DFT results

crystal & case & theory & remark & result \\
\hline
a free-standing (010) film of 4 cation layers cut from polar orthorhombic (Pca21) HfO2 & polar axis c, with 2 H2O taken up on each face per 26 Å² cell & r²SCAN on r²SCAN+rVV10 geometries & not checked against measurements & energy with respect to the bulk monoclinic (P21/c) phase and isolated H₂O at 0 K -14.5 meV per cation; E(parent bulk) − E(monoclinic P21/c bulk) 61.7 meV per cation \\
a free-standing (-101) film of 8 cation layers cut from monoclinic (P21/c) Hf0.5Zr0.5O2 & Hf and Zr in alternate planes, with 2 H2O taken up on each face per 35 Å² cell & PBEsol on r²SCAN+rVV10 geometries & not checked against measurements & energy with respect to the bulk monoclinic (P21/c) phase and isolated H₂O at 0 K 18.7 meV per cation \\